CrTi₃B₄ (space group R3̄m) | DFT-r2SCAN | E_form: -0.32 eV atom⁻¹
La₂OSeF₂ (space group R3̄m) | AM05 (remark: doubtful: it includes the strain energy of another functional's geometry) | E_form: -3.49 eV atom⁻¹
PdNbNO (space group P4/nmm) | DFT-PBEsol | E_form: -0.49 eV atom⁻¹
YZr2Ge4 (space group Immm) | PET-OMAD-S (machine-learned potential) | E_form: -0.76 eV atom⁻¹
MgNb2B6 (space group P6/mmm) | AM05 (remark: doubtful: it includes the strain energy of another functional's geometry) | E_form: -0.63 eV atom⁻¹
SnMgPb₃Se₅ (space group R3̄m), R3̄m ordered phase, 0% dissimilar pairs | DFT-r2SCAN | E_form: -0.75 eV atom⁻¹
CaSnBi2O8 (space group Imm2) | MACE-MPA-0+D3(BJ) (machine-learned potential) | E_form: -1.61 eV atom⁻¹
TaHfSTe₃ (space group P3m1) | r²SCAN+D3(BJ) | E_form: -0.82 eV atom⁻¹